{"formula": "Ba4Ru2TaNbO12", "sg": "I4/mmm", "xc": "PBEsol", "density of states N(E) averaged over approximately E_F ± 0.4 eV [states/eV per atom]": 0.309, "DOS spin polarization near E_F [%]": -19.26, "maximum site-projected spin moment [μ_B]": 0.734, "energy of mixing ΔE_mix (reference states: Ba₂RuNbO₆ and Ba₂RuTaO₆, both in space group P4/mmm) [meV atom⁻¹]": -0.217}
{"formula": "Si2GeSn", "sg": "P3m1", "case": "Ga substituting for Si (next to 1 Si and 3 Sn), 1 in 18", "xc": "r2SCAN", "remark": "doubtful: it includes the strain energy of another functional's geometry", "energy of substitution [eV]": 0.0}
{"formula": "Mg2AlInP2O10", "sg": "P21", "xc": "PBEsol", "E_f [eV/atom]": -2.5}
{"formula": "BiSb₃Se₂Te₄", "sg": "#8", "case": "free-standing 2D crystal, layer number N = 1", "xc": "PBE+D3(BJ)", "E_f [eV/atom]": -0.1}
{"formula": "Fe₂CoNi₂(110)", "sg": "#107", "case": "6.9 Å thick film", "xc": "PBEsol", "density of states N(E) averaged over approximately E_F ± 0.2 eV [states/eV per atom]": 1.068, "DOS spin polarization near E_F [%]": -69.79, "maximum site-projected spin moment [μ_B]": 2.924}
{"formula": "Li₄NiPdAs₄(100)", "sg": "#12", "case": "6.3 Å thick film", "xc": "PET-OMat-S (machine-learned potential)", "E_surf [J/m^2]": 0.2}
{"formula": "CoAgSn₂(100)", "sg": "#31", "case": "3.9 Å thick film", "xc": "PET-OMat-S (machine-learned potential)", "E_surf [J/m^2]": 0.6}
{"formula": "PbSi4Ge5", "sg": "Cm", "case": "neutral Pb-on-Si antisite (site 4 of 4), 30-atom cell", "xc": "PBEsol", "density of states N(E) averaged over approximately E_F ± 0.4 eV [states/eV per atom]": 0.135}